theta-Al2O3 (space group No. 12), Ga substituting for Al complexed with Si substituting for Al, charge 0, spin 1/2, on the Al site with 4 O at a mean 1.77 Å and the Al site with 4 O at a mean 1.77 Å, about C1 symmetry, nucleus: O with 1 Si at 1.68 Å and 2 Al at 1.90 to 1.95 Å, 1.68 Å from the atom with the most spin / HSE06 (remark: this charge is never the stable one) / smallest-magnitude principal value of the ¹⁷O hyperfine tensor -81.5 MHz / ¹⁷O A-tensor eigenvalue of intermediate magnitude -82.0 MHz / largest-magnitude principal value of the ¹⁷O hyperfine tensor -103 MHz / core correction A_1c to the ¹⁷O Fermi-contact hyperfine coupling 3.97 MHz
oxidative attack of H2O2 together with HCl on the Si–Si bond of the silicon model cluster SiH(SiH3)F-SiH3 in water, 3 additional explicit water molecules, 1 M preassociated etchant, stepwise oxidation / B3LYP-D4/C-PCM (remark: this method missed its lab check) / Gibbs free energy increase at 25 °C between the two points that define the ωB97M-V barrier 83.8 kJ/mol
trigonal V2N (space group No. 162), Mo diffusion via vacancies, on the V sublattice, in a pair with one V vacancy / r2SCAN (remark: this method missed its lab check; a lower path may be missing) / activation energy of diffusion at a fixed vacancy concentration 2.48 eV
Ge(100)-(2×1) surface made up of H–Ge–Ge–SH dimers with all SH groups on one side of the row, band of the Ge-H stretch of GeH bonded to three Ge (one mode per cell) at the reacting site after the step S-H* + MoO2Cl2 → S-MoO2Cl* + HCl, 1.3 nm² surface cell / r²SCAN+rVV10 (remark: the product may have lower forms) / harmonic frequency ω 2079 cm^-1 / anharmonic frequency (Morse estimate) 1998 cm^-1 / vibrational wavenumber in the harmonic approximation with hydrogen exchanged for deuterium 1480 cm^-1
TiSi2 (space group Fddd), free-standing 0.62 nm thick (010) film, with a the shortest axis and c the longest, 9 atomic layers, both faces Si-terminated and cut 0.72 Å above the next Ti layer, with 4.9 H atoms/nm² adsorbed in an ordered layer on the top face / RPBE on rescaled r²SCAN geometries (remark: not checked against measurements) / [E(slab + n H) − E(slab) − (n/2) E(H2)]/n without ZPE -0.25 eV
amorphous In-Ga-Zn oxide (In:Ga:Zn = 2:3:1), O atom (bonded to 1 In, 2 Ga and 1 Zn; 2.42 Å from the defect) at an O vacancy (charge 0; the missing O was bonded to 1 In and 2 Ga; nearest metals Ga at 1.6 Å, Ga at 1.6 Å, In at 2.3 Å, Ga at 3.5 Å and Ga at 3.8 Å) / LAK on r²SCAN geometries (remark: such values missed their lab check; a learned potential made the glass) / C_Q (e²qQ/h) of ¹⁷O 1.48 MHz
bixbyite In2O3, N substituting for O complexed with Zn substituting for In, charge +3, spin 1/2, on the In site with 6 O at a mean 2.19 Å, about C1 symmetry, nucleus: In with 6 O at 2.11 to 2.29 Å, 3.1 Å from the atom with the most spin / HSE06 (remark: the isotropic part lacks core polarization) / ¹¹⁵In isotropic hyperfine constant 81.7 MHz / ¹¹⁵In dipolar hyperfine coupling T (A∥ = A_iso + 2T) 5.94 MHz
Ru(0001) surface with a 1/4 ML p(2×2) oxygen adlayer in hcp hollow sites, O atom (bonded to W, and to Ru of the surface) of intact adsorbed WOCl4, at a coverage of 0.99/nm² / r²SCAN ΔSCF on r²SCAN+rVV10 geometries (remark: not checked against measurements; at best metastable, as a reacted form is lower) / ΔBE(O 1s) vs. O bonded to W in WOCl4(g) (adsorbate-free surface work function Φ added) -3.18 eV / O 1s BE shift, initial-state part (adsorbate-free surface WF added, reference: O bonded to W in gas-phase WOCl4) -0.59 eV / O 1s BE shift due to final-state effects, referenced to O bound to W in WOCl4 vapor (WF of the adsorbate-free surface added to the BE) -2.59 eV